First-principles data

## GaLiSSe (No. 24)
SevenNet-0 (machine-learned potential) results
Hill shear modulus: 17.10 GPa
Young's modulus E in the Hill approximation: 44.05 GPa
highest Γ-point phonon frequency of the simulation cell: 295.4 cm-1
mixing energy relative to LiGaS<sub>2</sub> and LiGaSe<sub>2</sub> in the I-42d structure: 4.214 meV/atom
ν<sub>VRH</sub>: 0.288
longitudinal acoustic velocity (polycrystalline average): 4.052 km s⁻¹

## InPd (No. 221)
PET-OMAD-S (machine-learned potential) results
Hill shear modulus: 35.70 GPa
Young's modulus E in the Hill approximation: 97.89 GPa
stiffness matrix element C11: 149.7 GPa
stiffness matrix element C12: 114.8 GPa
stiffness matrix element C44: 57.46 GPa
highest Γ-point phonon frequency of the simulation cell: 174.7 cm-1

## AgAlSr<sub>2</sub> (No. 38)
MACE-MPA-0 (machine-learned potential) results
Hill shear modulus: 12.24 GPa
Young's modulus E in the Hill approximation: 31.52 GPa
ν<sub>VRH</sub>: 0.287
longitudinal acoustic velocity (polycrystalline average): 3.241 km s⁻¹
transverse wave speed c<sub>T</sub> in a polycrystalline solid: 1.771 km s⁻¹
θ<sub>D</sub> from elastic constants: 183.3 K

## O<sub>4</sub>SiSr<sub>2</sub> (No. 11)
MACE-MPA-0 (machine-learned potential) results
Hill shear modulus: 21.49 GPa
Young's modulus E in the Hill approximation: 57.42 GPa
ν<sub>VRH</sub>: 0.336
longitudinal acoustic velocity (polycrystalline average): 4.611 km s⁻¹
transverse wave speed c<sub>T</sub> in a polycrystalline solid: 2.292 km s⁻¹
θ<sub>D</sub> from elastic constants: 307.1 K

## AsCa<sub>4</sub>ClSSe (No. 119)
MACE-MPA-0 (machine-learned potential) results
Hill shear modulus: 30.69 GPa
Young's modulus E in the Hill approximation: 75.75 GPa
highest Γ-point phonon frequency of the simulation cell: 211.4 cm-1
mixing energy relative to Ca<sub>4</sub>AsS<sub>2</sub>Cl and Ca<sub>4</sub>AsSe<sub>2</sub>Cl in the I4/mmm structure: 1.743 meV/atom
ν<sub>VRH</sub>: 0.234
longitudinal acoustic velocity (polycrystalline average): 5.355 km s⁻¹

## ZrVAg (P4/nmm)
PET-OMat-S (machine-learned potential) results
Hill shear modulus: 26.11 GPa
Young's modulus E in the Hill approximation: 72.04 GPa
stiffness matrix element C11: 145.7 GPa
stiffness matrix element C12: 67.14 GPa
stiffness matrix element C13: 87.75 GPa
stiffness matrix element C33: 121.9 GPa

## Ag<sub>5</sub>Ba<sub>2</sub>BiSe<sub>6</sub> (No. 12)
PET-MAD-S 1.6+D3(BJ) (machine-learned potential) results
Hill shear modulus: 19.82 GPa
Young's modulus E in the Hill approximation: 52.39 GPa
highest Γ-point phonon frequency of the simulation cell: 224.0 cm-1
ν<sub>VRH</sub>: 0.322
longitudinal acoustic velocity (polycrystalline average): 3.299 km s⁻¹
transverse wave speed c<sub>T</sub> in a polycrystalline solid: 1.691 km s⁻¹

## AsSb3Se3Te3 (Pm)
rVV10 results
Hill shear modulus: 19.16 GPa
Young's modulus E in the Hill approximation: 47.79 GPa
ν<sub>VRH</sub>: 0.247

## BaGaInS<sub>4</sub> (No. 125)
SevenNet-0 (machine-learned potential) results
Hill shear modulus: 13.25 GPa
Young's modulus E in the Hill approximation: 34.15 GPa
stiffness matrix element C11: 40.93 GPa
stiffness matrix element C12: 16.09 GPa
stiffness matrix element C13: 14.31 GPa
stiffness matrix element C33: 80.13 GPa

## SrTl (No. 221)
PET-OMAD-S (machine-learned potential) results
Hill shear modulus: 10.96 GPa
Young's modulus E in the Hill approximation: 28.96 GPa
stiffness matrix element C11: 31.26 GPa
stiffness matrix element C12: 24.80 GPa
stiffness matrix element C44: 23.24 GPa
ν<sub>VRH</sub>: 0.321

## AsCaN<sub>4</sub>P (No. 9)
PET-OMat-S (machine-learned potential) results
Hill shear modulus: 43.37 GPa
Young's modulus E in the Hill approximation: 108.4 GPa
highest Γ-point phonon frequency of the simulation cell: 1008 cm-1
mixing energy relative to CaP<sub>2</sub>N<sub>4</sub> and CaAs<sub>2</sub>N<sub>4</sub> in the Cc structure: 17.78 meV/atom
ν<sub>VRH</sub>: 0.250
longitudinal acoustic velocity (polycrystalline average): 5.963 km s⁻¹

## BFe<sub>6</sub>Ge<sub>2</sub> (No. 189)
MACE-MPA-0 (machine-learned potential) results
Hill shear modulus: 67.99 GPa
Young's modulus E in the Hill approximation: 178.2 GPa
stiffness matrix element C11: 224.8 GPa
stiffness matrix element C12: 113.9 GPa
stiffness matrix element C13: 128.2 GPa
stiffness matrix element C33: 221.3 GPa

## BaZnGa2Mg (I-4m2)
SevenNet-0 (machine-learned potential) results
Hill shear modulus: 10.52 GPa
Young's modulus E in the Hill approximation: 28.73 GPa
stiffness matrix element C11: 51.62 GPa
stiffness matrix element C12: 21.87 GPa
stiffness matrix element C13: 31.27 GPa
stiffness matrix element C33: 48.40 GPa

## CaMgTe<sub>2</sub> (No. 123)
GGA-PBEsol results
Hill shear modulus: 26.88 GPa
Young's modulus E in the Hill approximation: 67.02 GPa
stiffness matrix element C11: 78.99 GPa
stiffness matrix element C12: 34.38 GPa
stiffness matrix element C13: 18.94 GPa

## Ru<sub>2</sub>VZr (No. 123)
PET-OMat-S (machine-learned potential) results
Hill shear modulus: 57.17 GPa
Young's modulus E in the Hill approximation: 156.4 GPa
stiffness matrix element C11: 329.7 GPa
stiffness matrix element C12: 112.5 GPa
stiffness matrix element C13: 162.3 GPa
stiffness matrix element C33: 242.7 GPa

## AgCu<sub>8</sub> (No. 139)
EAM (force field) results
Hill shear modulus: 47.67 GPa
Young's modulus E in the Hill approximation: 128.6 GPa
stiffness matrix element C11: 231.7 GPa
stiffness matrix element C12: 80.12 GPa
stiffness matrix element C13: 124.9 GPa
stiffness matrix element C33: 156.9 GPa